DFT results

gallium antimonide (110) with a scandium monosulfide (100) overlayer | r²SCAN+rVV10 with HSE06 band edges (remark: this method failed a lab check: a barrier's change between two metals on one substrate) | Ec − EF at the interface: 0.821 eV | EF − Ev at the interface: -0.207 eV
calcium hydride iodide (001) with a platinum(100) overlayer | r²SCAN+rVV10 with HSE06 band edges (remark: this method failed a lab check: a barrier's change between two metals on one substrate) | Ec − EF at the interface: 1.47 eV | EF − Ev at the interface: 2.45 eV
Fm-3m Ag(111) on Immm CsS(011) | r²SCAN+rVV10 with HSE06 band edges (remark: this method failed a lab check: a barrier's change between two metals on one substrate) | Ec − EF at the interface: 1.70 eV | EF − Ev at the interface: 1.00 eV
Im-3m Ta(110) on I41/amd LuPO4(110) | r²SCAN+rVV10 with HSE06 band edges (remark: this method failed a lab check: a barrier's change between two metals on one substrate) | Ec − EF at the interface: 2.71 eV | EF − Ev at the interface: 5.58 eV
CaGeN2(100) with a hexagonal carbon(0001) overlayer, lattice match 2 | r²SCAN+rVV10 with HSE06 band edges (remark: this method failed a lab check: a barrier's change between two metals on one substrate) | Ec − EF at the interface: 3.15 eV | EF − Ev at the interface: 0.862 eV
barium molybdate (101) with a titanium monosilicide (001) overlayer | r²SCAN+rVV10 with HSE06 band edges (remark: this method failed a lab check: a barrier's change between two metals on one substrate) | Ec − EF at the interface: 0.560 eV | EF − Ev at the interface: 4.97 eV
Pm-3m NiAl(111) on P63/mmc ScAl3C3(0001) | r²SCAN+rVV10 with HSE06 band edges (remark: this method failed a lab check: a barrier's change between two metals on one substrate) | Ec − EF at the interface: 0.590 eV | EF − Ev at the interface: 0.139 eV
tristrontium silicate (110) with a dimolybdenum carbide (010) overlayer | r²SCAN+rVV10 with HSE06 band edges (remark: this method failed a lab check: a barrier's change between two metals on one substrate) | Ec − EF at the interface: 2.32 eV | EF − Ev at the interface: 3.29 eV
copper aluminum ditelluride (110) with a silver(110) overlayer | r²SCAN+rVV10 with HSE06 band edges (remark: this method failed a lab check: a barrier's change between two metals on one substrate) | Ec − EF at the interface: 1.43 eV | EF − Ev at the interface: 0.682 eV
silicon(110)–cadmium interface | r²SCAN with HSE06 band edges | Ec − EF at the interface: 0.695 eV | EF − Ev at the interface: 0.424 eV; vs observed: Cd on Si: Schottky barrier for electrons 0.78 eV (n-type Si, electrochemically deposited polycrystalline metal, I-V)
amorphous Si0.7Sc0.3O1.59N0.18 on GaN | r²SCAN with hybrid band edges (remark: a learned potential made the glass; this method failed a lab check: barrier for electrons) | ΔEc (insulator minus the semiconductor): 3.32 eV
barium ditelluride (101) with a magnesium(10-11) overlayer | r²SCAN+rVV10 with HSE06 band edges (remark: this method failed a lab check: a barrier's change between two metals on one substrate) | Ec − EF at the interface: 0.807 eV | EF − Ev at the interface: 0.273 eV
zinc telluride (110)–Y3Si5 interface | r²SCAN with HSE06 band edges (remark: this method failed a lab check: a barrier's change between two contacts on one III–V crystal; this method failed a lab check: a barrier's change between two nitrides or other such compounds on Si or Ge) | Ec − EF at the interface: 0.951 eV | EF − Ev at the interface: 1.01 eV
calcium oxide (100) with a copper diselenide (010) overlayer | r²SCAN+rVV10 with HSE06 band edges (remark: this method failed a lab check: a barrier's change between two metals on one substrate) | Ec − EF at the interface: 4.33 eV | EF − Ev at the interface: 0.980 eV
antimony selenide (100) with a Mo3Te4(11-20) overlayer | r²SCAN+rVV10 with HSE06 band edges (remark: this method failed a lab check: a barrier's change between two metals on one substrate) | Ec − EF at the interface: 0.539 eV | EF − Ev at the interface: 0.802 eV
Fm-3m Cu(111) on Pm-3m LaAlO3(110), fit 2 | r²SCAN+rVV10 with HSE06 band edges (remark: this method failed a lab check: a barrier's change between two metals on one substrate) | Ec − EF at the interface: 1.17 eV | EF − Ev at the interface: 3.70 eV
strontium orthovanadate (0001) with a hexagonal carbon(0001) overlayer | r²SCAN+rVV10 with HSE06 band edges (remark: this method failed a lab check: a barrier's change between two metals on one substrate) | Ec − EF at the interface: 3.94 eV | EF − Ev at the interface: 1.30 eV
ferroelectric orthorhombic hafnium oxide (100) with a lanthanum tristannide (110) overlayer | r²SCAN+rVV10 with HSE06 band edges (remark: this method failed a lab check: a barrier's change between two metals on one substrate) | Ec − EF at the interface: 1.37 eV | EF − Ev at the interface: 4.67 eV
Os on Ge(001) | r²SCAN with HSE06 band edges | Ec − EF at the interface: 0.592 eV | EF − Ev at the interface: 0.0606 eV; vs observed: Os on Ge: Schottky barrier for electrons 0.4 eV (300 K, n-type)
ZrGe2 on GaAs(110) | r²SCAN with HSE06 band edges (remark: this method failed a lab check: a barrier's change between two contacts on one III–V crystal; this method failed a lab check: a barrier's change between two nitrides or other such compounds on Si or Ge) | Ec − EF at the interface: 0.298 eV | EF − Ev at the interface: 0.927 eV
Pm-3m ScPt3(100) on P42/mnm TiO2(100) | r²SCAN+rVV10 with HSE06 band edges (remark: this method failed a lab check: a barrier's change between two metals on one substrate) | Ec − EF at the interface: 0.446 eV | EF − Ev at the interface: 2.93 eV
rubidium calcium fluoride (110) with a molybdenum(110) overlayer, lattice match 2 | r²SCAN+rVV10 with HSE06 band edges (remark: this method failed a lab check: a barrier's change between two metals on one substrate) | Ec − EF at the interface: 2.78 eV | EF − Ev at the interface: 5.93 eV
silver indium telluride (001) with an AuSn4(010) overlayer | r²SCAN+rVV10 with HSE06 band edges (remark: this method failed a lab check: a barrier's change between two metals on one substrate) | Ec − EF at the interface: 0.510 eV | EF − Ev at the interface: 0.287 eV
indium monoselenide (0001) (P-6m2) with a magnesium diboride (0001) overlayer | r²SCAN+rVV10 with HSE06 band edges (remark: this method failed a lab check: a barrier's change between two metals on one substrate) | Ec − EF at the interface: 0.841 eV | EF − Ev at the interface: 0.260 eV